Relaxed structures from a DFT study of interstitial Mg at the threading edge (a-type) dislocation in AlN (P63mc)

They can include metastable forms and reference structures, such as a clean host or a free molecule. Learned potentials proposed many of the starting structures, and made any amorphous part.

The defect in the dipole's cell (Al340MgN340, charge -2), relaxed in r2SCAN:
681
Lattice="26.4386 0 -0.0002 1.6211 26.9622 -0.0001 0 0 9.9566" pbc="T T T"
Al 26.357 19.309 0.001
N 8.981 9.047 1.824
N 19.279 16.423 1.85
N 20.758 19.024 1.788
N 23.585 19.019 1.822
N 24.515 21.906 1.845
N 22.206 0.141 1.9
N 18.921 0.162 1.892
N 25.53 0.286 1.897
N 15.582 0.36 1.895
N 2.407 0.456 1.896
N 5.71 0.617 1.898
N 12.265 0.564 1.895
N 8.985 0.674 1.898
N 20.575 2.804 1.894
N 23.813 2.83 1.897
N 17.33 2.879 1.896
N 0.658 2.954 1.898
N 3.972 3.124 1.899
N 14.024 3.063 1.899
N 7.327 3.319 1.902
N 10.671 3.291 1.901
N 19.014 5.501 1.894
N 22.189 5.472 1.893
N 25.378 5.525 1.897
N 15.811 5.614 1.899
N 2.171 5.659 1.901
N 12.528 5.832 1.908
N 5.47 5.876 1.909
N 8.979 6.243 1.935
N 20.66 8.178 1.886
N 23.721 8.184 1.887
N 17.617 8.262 1.886
N 26.774 8.28 1.889
N 14.626 8.435 1.883
N 3.336 8.467 1.884
N 11.749 8.715 1.861
N 6.206 8.756 1.859
N 19.208 10.94 1.877
N 22.188 10.883 1.878
N 25.171 10.945 1.881
N 1.682 11.119 1.883
N 16.265 11.106 1.878
N 13.364 11.341 1.874
N 4.585 11.368 1.877
N 7.484 11.608 1.862
N 10.476 11.596 1.862
N 20.711 13.611 1.866
N 23.661 13.61 1.871
N 17.787 13.776 1.87
N 26.59 13.774 1.878
N 3.058 14.016 1.882
N 14.882 14.001 1.875
N 5.985 14.222 1.876
N 11.964 14.212 1.873
N 8.977 14.288 1.873
N 22.181 16.271 1.857
N 25.088 16.407 1.866
N 1.541 16.674 1.883
N 16.387 16.667 1.869
N 4.48 16.866 1.882
N 13.457 16.863 1.873
N 7.469 16.965 1.88
N 10.475 16.964 1.877
N 17.94 19.326 1.859
N 26.409 19.326 1.885
N 2.917 19.509 1.884
N 15.002 19.519 1.867
N 5.928 19.625 1.884
N 12.004 19.632 1.878
N 8.969 19.668 1.882
N 19.741 21.943 1.877
N 16.732 22.129 1.852
N 27.585 22.095 1.877
N 4.267 22.234 1.887
N 7.402 22.32 1.888
N 10.531 22.332 1.885
N 13.646 22.267 1.877
N 22.183 24.372 1.905
N 18.733 24.63 1.887
N 25.617 24.584 1.901
N 2.49 24.763 1.894
N 15.426 24.828 1.883
N 5.748 24.907 1.894
N 8.974 24.983 1.893
N 12.187 24.957 1.89
Al 17.029 23.89 2.446
Al 22.191 1.943 2.474
Al 18.942 1.964 2.47
Al 15.645 2.145 2.474
Al 25.477 2.07 2.477
Al 2.346 2.239 2.478
Al 5.677 2.414 2.478
Al 12.317 2.358 2.476
Al 8.995 2.481 2.477
Al 20.593 4.598 2.477
Al 23.79 4.623 2.479
Al 0.582 4.739 2.482
Al 17.391 4.673 2.478
Al 14.134 4.847 2.483
Al 3.859 4.905 2.485
Al 7.229 5.106 2.5
Al 10.792 5.071 2.507
Al 19.11 7.296 2.482
Al 22.19 7.267 2.482
Al 25.277 7.319 2.485
Al 1.906 7.445 2.488
Al 16.056 7.406 2.485
Al 4.903 7.634 2.49
Al 13.061 7.596 2.488
Al 7.717 7.933 2.497
Al 10.226 7.904 2.493
Al 20.682 9.971 2.481
Al 23.696 9.976 2.483
Al 17.688 10.06 2.481
Al 26.697 10.075 2.485
Al 14.738 10.235 2.48
Al 3.215 10.262 2.485
Al 6.114 10.525 2.481
Al 11.837 10.493 2.478
Al 8.978 10.744 2.478
Al 19.208 12.731 2.476
Al 22.184 12.669 2.478
Al 25.166 12.734 2.482
Al 1.669 12.914 2.483
Al 16.274 12.905 2.476
Al 13.364 13.132 2.477
Al 4.58 13.154 2.483
Al 10.455 13.347 2.482
Al 7.496 13.356 2.484
Al 20.692 15.391 2.471
Al 23.667 15.388 2.478
Al 17.774 15.57 2.473
Al 26.596 15.564 2.481
Al 3.061 15.81 2.484
Al 14.873 15.799 2.474
Al 5.997 15.995 2.485
Al 11.946 15.988 2.48
Al 8.973 16.058 2.483
Al 22.179 18.043 2.465
Al 19.281 18.204 2.479
Al 25.056 18.19 2.475
Al 1.49 18.471 2.487
Al 16.424 18.472 2.465
Al 4.448 18.652 2.484
Al 7.459 18.746 2.482
Al 10.483 18.747 2.479
Al 13.483 18.653 2.474
Al 18.186 21.126 2.458
Al 26.108 21.108 2.477
Al 2.739 21.291 2.475
Al 15.165 21.308 2.46
Al 5.854 21.409 2.477
Al 12.078 21.419 2.471
Al 8.971 21.453 2.475
Al 20.339 23.612 2.459
Al 23.986 23.615 2.464
Al 27.323 23.858 2.468
Al 4.151 24.014 2.473
Al 13.782 24.049 2.463
Al 7.377 24.106 2.474
Al 10.576 24.12 2.471
Al 22.175 26.203 2.464
Al 18.832 26.398 2.465
Al 25.519 26.359 2.473
Al 2.405 26.539 2.474
Al 15.509 26.609 2.467
Al 5.709 26.695 2.474
Al 12.229 26.749 2.471
Al 8.979 26.777 2.473
Al 23.278 20.743 2.6
Al 20.944 20.775 2.557
N 7.686 7.84 4.347
N 10.258 7.819 4.347
N 8.976 10.713 4.334
N 20.681 15.353 4.346
N 22.147 17.993 4.319
N 25.091 18.124 4.348
N 19.315 18.188 4.347
N 18.939 1.992 4.384
N 22.195 1.97 4.386
N 25.481 2.101 4.386
N 15.641 2.175 4.385
N 2.35 2.271 4.388
N 5.681 2.442 4.392
N 12.308 2.39 4.39
N 8.993 2.506 4.392
N 20.596 4.613 4.382
N 23.792 4.64 4.383
N 17.393 4.691 4.384
N 0.579 4.759 4.385
N 3.854 4.928 4.39
N 14.135 4.869 4.389
N 7.239 5.136 4.397
N 10.764 5.11 4.397
N 19.115 7.294 4.375
N 22.191 7.267 4.376
N 25.273 7.318 4.376
N 1.892 7.438 4.375
N 16.069 7.397 4.373
N 4.871 7.609 4.367
N 13.09 7.572 4.367
N 17.682 10.042 4.369
N 20.68 9.958 4.369
N 23.699 9.963 4.371
N 26.703 10.059 4.372
N 3.222 10.24 4.372
N 14.731 10.213 4.369
N 6.117 10.495 4.359
N 11.831 10.464 4.359
N 22.185 12.647 4.362
N 19.196 12.705 4.361
N 25.178 12.71 4.367
N 1.689 12.886 4.371
N 16.258 12.881 4.366
N 4.596 13.13 4.369
N 13.348 13.107 4.365
N 7.503 13.334 4.358
N 10.445 13.324 4.356
N 23.673 15.356 4.354
N 17.765 15.546 4.359
N 26.623 15.525 4.366
N 3.079 15.786 4.373
N 14.857 15.773 4.363
N 6.008 15.978 4.368
N 8.972 16.043 4.365
N 11.934 15.969 4.364
N 16.419 18.444 4.352
N 1.501 18.45 4.374
N 4.456 18.639 4.375
N 13.475 18.636 4.365
N 7.461 18.738 4.373
N 10.479 18.737 4.37
N 23.315 20.62 4.433
N 18.193 21.103 4.362
N 26.127 21.112 4.387
N 2.75 21.294 4.384
N 15.161 21.304 4.367
N 5.858 21.413 4.381
N 12.074 21.419 4.374
N 8.971 21.456 4.378
N 20.391 23.636 4.382
N 23.998 23.655 4.393
N 17.02 23.916 4.368
N 27.334 23.888 4.388
N 4.157 24.036 4.386
N 7.379 24.123 4.383
N 10.574 24.134 4.38
N 13.775 24.066 4.377
N 22.177 26.236 4.386
N 18.833 26.424 4.379
N 25.525 26.395 4.387
N 2.412 26.575 4.386
N 15.5 26.643 4.381
N 5.714 26.723 4.387
N 8.979 26.8 4.386
N 12.223 26.774 4.384
Al 12.544 5.835 4.944
Al 5.454 5.883 4.943
Al 8.981 6.295 4.864
Al 8.979 8.988 4.947
Al 22.168 16.271 4.947
Al 17.98 19.322 4.942
Al 22.176 24.361 4.939
Al 22.196 0.148 4.956
Al 18.917 0.165 4.954
Al 25.521 0.304 4.964
Al 15.596 0.364 4.957
Al 2.403 0.48 4.966
Al 5.711 0.636 4.964
Al 12.274 0.578 4.96
Al 8.989 0.687 4.961
Al 20.573 2.811 4.961
Al 23.809 2.842 4.962
Al 17.332 2.889 4.96
Al 0.652 2.973 4.964
Al 3.968 3.146 4.963
Al 14.031 3.077 4.959
Al 7.327 3.339 4.956
Al 10.675 3.312 4.955
Al 19.019 5.505 4.963
Al 22.188 5.477 4.964
Al 25.371 5.533 4.964
Al 15.824 5.619 4.959
Al 2.157 5.668 4.961
Al 20.66 8.175 4.968
Al 23.719 8.182 4.969
Al 17.622 8.255 4.967
Al 26.768 8.275 4.97
Al 14.635 8.42 4.968
Al 3.327 8.453 4.971
Al 6.21 8.72 4.961
Al 11.747 8.682 4.96
Al 19.203 10.931 4.968
Al 22.187 10.877 4.969
Al 25.174 10.936 4.971
Al 1.69 11.103 4.973
Al 16.259 11.093 4.967
Al 4.596 11.348 4.97
Al 13.355 11.321 4.966
Al 7.494 11.58 4.968
Al 10.465 11.568 4.966
Al 20.704 13.603 4.965
Al 23.663 13.602 4.969
Al 17.781 13.77 4.964
Al 26.602 13.756 4.973
Al 3.07 13.998 4.971
Al 14.872 13.986 4.964
Al 5.997 14.204 4.971
Al 11.953 14.195 4.967
Al 8.977 14.274 4.969
Al 19.293 16.439 4.963
Al 25.095 16.385 4.971
Al 1.542 16.66 4.97
Al 16.39 16.661 4.958
Al 4.486 16.853 4.974
Al 13.456 16.851 4.965
Al 7.472 16.956 4.972
Al 10.475 16.955 4.969
Al 23.566 18.963 4.982
Al 20.835 19.191 4.969
Al 26.37 19.316 4.964
Al 2.903 19.501 4.975
Al 15.027 19.511 4.962
Al 5.925 19.621 4.974
Al 12.015 19.627 4.968
Al 8.972 19.664 4.971
Al 19.956 21.779 4.999
Al 24.412 21.861 5.016
Al 16.788 22.123 4.972
Al 27.561 22.099 4.981
Al 4.259 22.241 4.974
Al 7.403 22.326 4.97
Al 10.54 22.335 4.967
Al 13.669 22.266 4.964
Al 18.764 24.595 4.954
Al 25.595 24.589 4.958
Al 2.479 24.783 4.967
Al 15.447 24.835 4.956
Al 5.746 24.924 4.967
Al 8.978 24.995 4.965
Al 12.198 24.966 4.961
N 11.749 8.716 6.839
N 6.206 8.756 6.838
N 8.981 9.047 6.803
N 7.484 11.608 6.841
N 10.476 11.597 6.84
N 20.71 13.602 6.844
N 23.666 13.595 6.847
N 22.192 16.222 6.813
N 19.304 16.448 6.843
N 16.395 16.674 6.845
N 23.585 18.95 6.842
N 20.905 19.111 6.839
N 17.982 19.328 6.815
N 15.026 19.517 6.849
N 22.206 0.139 6.872
N 18.922 0.162 6.874
N 25.525 0.278 6.875
N 15.581 0.364 6.869
N 2.405 0.452 6.875
N 5.71 0.615 6.877
N 12.267 0.562 6.874
N 8.986 0.673 6.877
N 20.576 2.803 6.872
N 23.813 2.828 6.874
N 17.33 2.879 6.874
N 0.656 2.951 6.876
N 3.972 3.122 6.878
N 14.023 3.064 6.876
N 7.326 3.318 6.88
N 10.671 3.29 6.88
N 19.014 5.501 6.872
N 22.189 5.471 6.872
N 25.378 5.523 6.874
N 15.811 5.614 6.878
N 2.17 5.657 6.88
N 12.528 5.833 6.886
N 5.47 5.875 6.888
N 8.979 6.243 6.913
N 20.659 8.177 6.864
N 23.721 8.182 6.865
N 17.617 8.262 6.864
N 26.774 8.278 6.866
N 14.626 8.436 6.861
N 3.336 8.466 6.863
N 19.208 10.939 6.855
N 22.188 10.879 6.856
N 25.173 10.94 6.858
N 1.683 11.117 6.862
N 16.266 11.109 6.857
N 13.364 11.342 6.853
N 4.586 11.368 6.856
N 17.793 13.785 6.851
N 26.593 13.769 6.858
N 3.058 14.016 6.86
N 14.884 14.004 6.853
N 5.986 14.222 6.855
N 11.965 14.213 6.851
N 8.977 14.289 6.851
N 25.094 16.395 6.851
N 1.54 16.674 6.861
N 4.48 16.867 6.86
N 13.461 16.864 6.852
N 7.47 16.966 6.858
N 10.477 16.965 6.856
N 26.392 19.32 6.853
N 2.911 19.51 6.862
N 5.926 19.625 6.863
N 12.013 19.631 6.857
N 8.971 19.667 6.861
N 24.307 21.85 6.919
N 19.912 21.964 6.855
N 16.794 22.117 6.859
N 27.524 22.08 6.881
N 4.251 22.23 6.872
N 7.4 22.318 6.868
N 10.537 22.33 6.865
N 13.667 22.261 6.861
N 22.199 24.373 6.862
N 18.725 24.645 6.855
N 25.6 24.557 6.875
N 2.482 24.754 6.874
N 15.433 24.823 6.865
N 5.746 24.904 6.873
N 8.974 24.981 6.872
N 12.191 24.953 6.869
Al 20.696 15.38 7.442
Al 23.674 15.367 7.45
Al 17.791 15.591 7.441
Al 22.168 17.965 7.417
Al 19.39 18.282 7.394
Al 16.469 18.481 7.44
Al 22.95 20.581 7.419
Al 18.354 21.11 7.412
Al 15.208 21.304 7.444
Al 20.363 23.649 7.415
Al 17.048 23.886 7.433
Al 13.789 24.045 7.444
Al 22.178 26.206 7.441
Al 25.513 26.347 7.449
Al 18.828 26.405 7.445
Al 15.513 26.607 7.445
Al 12.23 26.747 7.449
Al 22.193 1.942 7.451
Al 18.943 1.966 7.45
Al 15.643 2.147 7.452
Al 25.475 2.065 7.455
Al 2.345 2.236 7.457
Al 5.677 2.413 7.456
Al 12.318 2.358 7.454
Al 8.995 2.48 7.455
Al 20.594 4.598 7.456
Al 23.791 4.622 7.457
Al 0.581 4.737 7.46
Al 17.391 4.673 7.456
Al 14.133 4.848 7.461
Al 3.858 4.903 7.463
Al 7.229 5.106 7.479
Al 10.792 5.07 7.485
Al 19.11 7.296 7.46
Al 22.19 7.266 7.46
Al 25.277 7.317 7.463
Al 1.907 7.444 7.466
Al 16.056 7.406 7.463
Al 4.903 7.633 7.468
Al 13.061 7.597 7.466
Al 7.717 7.933 7.475
Al 10.226 7.904 7.471
Al 20.681 9.97 7.458
Al 23.696 9.974 7.46
Al 17.687 10.059 7.459
Al 26.698 10.072 7.463
Al 14.739 10.237 7.458
Al 3.216 10.261 7.463
Al 6.114 10.525 7.459
Al 11.837 10.494 7.456
Al 8.978 10.744 7.456
Al 19.207 12.729 7.453
Al 22.186 12.664 7.454
Al 25.17 12.725 7.459
Al 1.672 12.912 7.462
Al 16.277 12.911 7.453
Al 13.367 13.134 7.455
Al 4.58 13.155 7.461
Al 10.456 13.348 7.46
Al 7.496 13.357 7.462
Al 26.602 15.558 7.462
Al 3.061 15.811 7.461
Al 14.881 15.804 7.45
Al 5.997 15.997 7.463
Al 11.949 15.99 7.458
Al 8.975 16.059 7.461
Al 25.069 18.171 7.468
Al 1.481 18.475 7.458
Al 4.444 18.653 7.461
Al 7.459 18.747 7.46
Al 10.488 18.748 7.457
Al 13.499 18.654 7.451
Al 26.006 21.079 7.459
Al 2.709 21.287 7.457
Al 5.846 21.408 7.456
Al 12.091 21.418 7.45
Al 8.973 21.453 7.454
Al 23.951 23.628 7.456
Al 27.308 23.852 7.453
Al 4.146 24.012 7.454
Al 7.376 24.105 7.453
Al 10.578 24.118 7.45
Al 2.401 26.533 7.454
Al 5.707 26.692 7.453
Al 8.979 26.776 7.452
N 4.87 7.609 9.346
N 13.09 7.573 9.345
N 7.686 7.84 9.325
N 10.258 7.819 9.325
N 17.68 10.04 9.347
N 20.68 9.956 9.347
N 23.7 9.962 9.349
N 14.73 10.213 9.347
N 6.117 10.496 9.338
N 11.83 10.464 9.337
N 8.975 10.713 9.312
N 22.187 12.641 9.341
N 19.193 12.7 9.339
N 25.184 12.703 9.345
N 16.255 12.879 9.342
N 4.595 13.131 9.347
N 13.346 13.106 9.343
N 7.503 13.335 9.336
N 10.444 13.325 9.335
N 20.684 15.337 9.326
N 23.689 15.332 9.331
N 17.757 15.541 9.329
N 26.613 15.542 9.346
N 14.854 15.77 9.34
N 6.006 15.979 9.346
N 8.971 16.044 9.343
N 11.932 15.969 9.342
N 22.198 17.892 9.291
N 19.313 18.179 9.289
N 25.048 18.169 9.338
N 16.429 18.433 9.332
N 1.483 18.452 9.35
N 13.479 18.636 9.342
N 10.479 18.738 9.348
N 22.863 20.678 9.283
N 18.251 21.027 9.292
N 15.185 21.299 9.345
N 20.434 23.848 9.313
N 18.94 2.004 9.362
N 22.203 1.982 9.363
N 25.482 2.099 9.363
N 15.636 2.184 9.363
N 2.349 2.268 9.366
N 5.68 2.441 9.37
N 12.308 2.39 9.369
N 8.993 2.505 9.37
N 20.597 4.617 9.36
N 23.794 4.643 9.361
N 17.392 4.694 9.362
N 0.58 4.758 9.363
N 3.854 4.927 9.368
N 14.133 4.872 9.367
N 7.238 5.136 9.375
N 10.763 5.11 9.375
N 19.114 7.294 9.353
N 22.192 7.267 9.354
N 25.275 7.318 9.354
N 1.893 7.437 9.353
N 16.068 7.398 9.351
N 26.705 10.058 9.351
N 3.221 10.241 9.35
N 1.687 12.891 9.35
N 3.076 15.788 9.35
N 4.448 18.64 9.353
N 7.458 18.739 9.351
N 25.994 21.08 9.357
N 2.708 21.288 9.36
N 5.846 21.412 9.359
N 12.082 21.419 9.351
N 8.969 21.456 9.356
N 23.951 23.674 9.376
N 17.048 23.911 9.353
N 27.309 23.877 9.366
N 4.148 24.031 9.364
N 7.376 24.121 9.361
N 10.575 24.133 9.359
N 13.782 24.064 9.355
N 22.199 26.287 9.363
N 25.522 26.389 9.363
N 18.819 26.462 9.359
N 2.407 26.567 9.364
N 15.503 26.64 9.36
N 5.711 26.72 9.365
N 8.979 26.799 9.364
N 12.224 26.772 9.362
Al 8.981 6.294 9.842
Mg 20.051 21.915 9.8
Al 18.92 0.178 9.927
Al 22.206 0.166 9.937
Al 25.519 0.3 9.942
Al 15.59 0.376 9.937
Al 2.4 0.476 9.944
Al 5.71 0.634 9.942
Al 12.275 0.576 9.937
Al 8.99 0.686 9.939
Al 20.575 2.814 9.938
Al 23.813 2.847 9.941
Al 17.331 2.893 9.937
Al 0.652 2.972 9.942
Al 3.968 3.145 9.941
Al 14.028 3.081 9.938
Al 7.327 3.338 9.934
Al 10.675 3.311 9.933
Al 19.019 5.505 9.941
Al 22.189 5.478 9.942
Al 25.373 5.535 9.942
Al 15.822 5.619 9.937
Al 2.158 5.668 9.939
Al 12.542 5.837 9.922
Al 5.454 5.882 9.922
Al 20.66 8.174 9.946
Al 23.719 8.181 9.947
Al 17.621 8.254 9.946
Al 26.77 8.275 9.949
Al 14.634 8.42 9.946
Al 3.327 8.454 9.949
Al 6.21 8.72 9.94
Al 11.746 8.682 9.939
Al 8.979 8.988 9.925
Al 19.202 10.927 9.946
Al 22.188 10.873 9.948
Al 16.257 11.091 9.945
Al 4.596 11.348 9.949
Al 13.354 11.321 9.944
Al 7.494 11.58 9.946
Al 10.465 11.569 9.944
Al 20.702 13.588 9.945
Al 23.67 13.586 9.95
Al 17.777 13.764 9.939
Al 26.598 13.764 9.95
Al 14.869 13.984 9.942
Al 5.997 14.205 9.95
Al 11.952 14.195 9.945
Al 8.977 14.275 9.947
Al 19.28 16.405 9.925
Al 25.08 16.407 9.948
Al 16.383 16.654 9.936
Al 13.455 16.85 9.942
Al 7.471 16.957 9.95
Al 10.475 16.956 9.947
Al 20.851 18.868 9.939
Al 23.502 19.031 9.923
Al 17.981 19.313 9.924
Al 15.034 19.507 9.934
Al 12.018 19.626 9.944
Al 8.971 19.664 9.949
Al 24.235 21.843 9.918
Al 16.848 22.093 9.909
Al 27.493 22.081 9.941
Al 4.238 22.236 9.947
Al 7.397 22.324 9.947
Al 10.543 22.334 9.943
Al 13.684 22.262 9.937
Al 22.161 24.433 9.929
Al 18.788 24.637 9.926
Al 25.577 24.579 9.948
Al 2.468 24.772 9.946
Al 15.458 24.826 9.932
Al 5.742 24.92 9.945
Al 8.978 24.993 9.943
Al 12.201 24.963 9.939
Al 25.177 10.932 9.951
Al 1.689 11.106 9.951
Al 3.07 14 9.95
Al 22.19 16.201 9.953
Al 1.541 16.661 9.951
Al 4.484 16.854 9.952
Al 2.892 19.499 9.954
Al 5.92 19.62 9.952
